Simulation summary

compound & space group & case & functional & remark & result \\
\hline
Ta$_{3}$Cr & P4/mmm & -2% (100) biaxial strain & DFT (r2SCAN) & - & c lattice constant 6.467 angstrom; density 15.29 g/cm³; mean nearest-neighbour distance 2.723 angstrom; d$_{min}$(Cr–first shell) 2.684 angstrom; largest Cr–ligand distance in the first coordination shell 2.684 angstrom; out-of-plane strain normal to (100) 2.468 % \\
Sb$_{2}$Te$_{5}$ & Fdd2 & - & DFT (PBEsol) & doubtful & c lattice constant 6.952 angstrom \\